Computed values

Substitutional Ni on the Cu site in tetragonal PtAgCu2 (I4/mmm) (1 in 16) was studied in PBEsol, where its electronic density of states near the Fermi level (within about 0.4 eV) equals 0.421 states/eV per atom. Within PBEsol, tetragonal PtPdNi2Si2 (P4mm) is found to have an electronic density of states near the Fermi level (within about 0.4 eV) of 0.193 states/eV per atom, a Voigt–Reuss–Hill shear modulus of 77.12 GPa, a Young's modulus E in the Hill approximation of 207.4 GPa, a c11 of 281.8 GPa, a c12 of 194.8 GPa and a c13 of 167.6 GPa. Within r²SCAN, substitutional Si on the As site in hexagonal LuPtAs (P63/mmc) (8.33% Si) is found to have an electronic density of states near the Fermi level (within about 0.4 eV) of 0.291 states/eV per atom. A neutral Ga-on-S antisite in BaCu2GaS4 (I-42m) (32-atom cell) was studied in optPBE-vdW, where its electronic density of states near the Fermi level (within about 0.4 eV) equals 0.307 states/eV per atom. Substitutional In on the Mg site in cubic MgZrCo4 (F-43m) (1 in 4) was studied in HSE06, where its electronic density of states near the Fermi level (within about 0.4 eV) equals 0.386 states/eV per atom, its electron spin polarization in an energy window around E_F equals 0.11 % and its highest spin magnetic moment among all atomic sites equals 1.938 Bohr magnetons. Within r2SCAN+D3(BJ)-ATM, substitutional Lu on the Sc site (next to 2 Cu and 10 Si) in orthorhombic Sc2CuSi3 (Fmmm) (1 in 12) is found to have an electronic density of states near the Fermi level (within about 0.4 eV) of 0.321 states/eV per atom. Within PBEsol, neutral antisite Ti on the Pt sublattice (site 3 of 3) in orthorhombic Ti2RuPt5 (Pbam) (32-atom cell) is found to have an electronic density of states near the Fermi level (within about 0.4 eV) of 0.541 states/eV per atom. Within HSE06, gamma-Ti3O5 (C2/c) is found to have an electronic density of states near the Fermi level (within about 0.4 eV) of 0.275 states/eV per atom. orthorhombic HfCrSi (Pnma) was studied in BLYP, where its electronic density of states near the Fermi level (within about 0.4 eV) equals 0.700 states/eV per atom. Within optB88-vdW, tetragonal Zr4PdAg (P4/mmm) is found to have an electronic density of states near the Fermi level (within about 0.4 eV) of 0.655 states/eV per atom. Within r²SCAN, Sn substituting for Sb in Ca6NiSb2 (P-62m) (1 in 12) is found to have an electronic density of states near the Fermi level (within about 0.4 eV) of 0.572 states/eV per atom. Substitutional Al on the Ga site in tetragonal ZrNbGa (I4/mmm) (1 in 10) was studied in HSE06, where its electronic density of states near the Fermi level (within about 0.4 eV) equals 0.641 states/eV per atom. Sc8SeS5 (Immm) was studied in r²SCAN, where its electronic density of states near the Fermi level (within about 0.4 eV) equals 0.570 states/eV per atom and its formation energy referenced to the Cmmm phases of Sc4S3 and Sc4Se3 equals 0.328 meV/atom. Within LDA, tetragonal Nb5Te4 (I4/m) is found to have an electronic density of states near the Fermi level (within about 0.4 eV) of 0.624 states/eV per atom. Within N12, tetragonal PdAg8 (I4/mmm) is found to have an electronic density of states near the Fermi level (within about 0.4 eV) of 0.257 states/eV per atom. Within PBEsol, a neutral native In interstitial in tetragonal Au9AgIn2 (P4/mmm) (24-atom cell) is found to have an electronic density of states near the Fermi level (within about 0.4 eV) of 0.311 states/eV per atom. Substitutional Si on the Bi site in tetragonal FeBi2O6 (P42/mnm) (1 in 8) was studied in PBEsol, where its electronic density of states near the Fermi level (within about 0.4 eV) equals 0.311 states/eV per atom, its electron spin polarization in an energy window around E_F equals -4.92 %, its net spin magnetic moment per cell equals 9.703 Bohr magnetons and its highest spin magnetic moment among all atomic sites equals 2.725 Bohr magnetons. Within HSE06, substitutional Pb on the Ta site in Ta2AlC MAX phase (1 in 16) is found to have an electronic density of states near the Fermi level (within about 0.4 eV) of 0.275 states/eV per atom. Substitutional Cd on the In site in tetragonal HgInCl (I4/mmm) (1 in 10) was studied in r2SCAN+rVV10, where its electronic density of states near the Fermi level (within about 0.4 eV) equals 0.120 states/eV per atom. Within HSE06+D3(BJ), neutral antisite Te on the Se sublattice (site 1 of 3) in hexagonal ordered NbSe1.5Te0.5 (P-6m2) (36-atom cell) is found to have an electronic density of states near the Fermi level (within about 0.4 eV) of 0.670 states/eV per atom. A neutral In vacancy (site 6 of 6) in In6Al2N5P3 (Cm) (32-atom cell) was studied in PBEsol, where its electronic density of states near the Fermi level (within about 0.4 eV) equals 0.349 states/eV per atom. Within r²SCAN, a neutral N vacancy (next to 6 Nb) in orthorhombic TaNb7N5 (Amm2) (26-atom cell) is found to have an electronic density of states near the Fermi level (within about 0.4 eV) of 0.586 states/eV per atom. monoclinic Nb2Mo16C9 (C2/m) (close pair) was studied in PBEsol, where its electronic density of states near the Fermi level (within about 0.4 eV) equals 0.597 states/eV per atom and its pair interaction energy (negative = attractive) equals 0.053 eV. Within r2SCAN+D3(BJ), substitutional P on the S site (site 1 of 4) in trigonal TiMo3S4Se4 (P3m1) (1 in 16) is found to have an electronic density of states near the Fermi level (within about 0.4 eV) of 0.176 states/eV per atom. Within SCAN, orthorhombic ScNi2Pt3 (Cmmm) is found to have an electronic density of states near the Fermi level (within about 0.4 eV) of 0.894 states/eV per atom. Within HSE06, rhombohedral FeCo2NiSe6 (R3) is found to have an electronic density of states near the Fermi level (within about 0.4 eV) of 0.301 states/eV per atom. rhombohedral CoIrF6 (R-3) was studied in r²SCAN, where its electronic density of states near the Fermi level (within about 0.4 eV) equals 0.522 states/eV per atom, its electron spin polarization in an energy window around E_F equals -75.50 % and its highest spin magnetic moment among all atomic sites equals 2.826 Bohr magnetons. A neutral O vacancy in cubic MgCu6O8 (Fm-3m) (30-atom cell) was studied in MVS, where its electronic density of states near the Fermi level (within about 0.4 eV) equals 0.472 states/eV per atom. Within r²SCAN, Ti2Ir2SiGe (Pmn21) is found to have an electronic density of states near the Fermi level (within about 0.4 eV) of 0.627 states/eV per atom and a formation energy referenced to the Pnma phases of TiIrSi and TiIrGe of 2.099 meV/atom. Substitutional Si on the Sb site in hexagonal ZrPd2Sb (P63/mmc) (1 in 8) was studied in HISS, where its electronic density of states near the Fermi level (within about 0.4 eV) equals 0.390 states/eV per atom. A neutral Mg vacancy (next to 1 Bi, 10 Mg and 1 Nb) in hexagonal Mg14NbBi (P-6m2) (48-atom cell) was studied in r²SCAN, where its electronic density of states near the Fermi level (within about 0.4 eV) equals 0.459 states/eV per atom. A neutral Sb-on-Sn antisite in Mg4SnSb (P4/mmm) (48-atom cell) was studied in MS-PBEl (remark: doubtful), where its electronic density of states near the Fermi level (within about 0.4 eV) equals 0.394 states/eV per atom.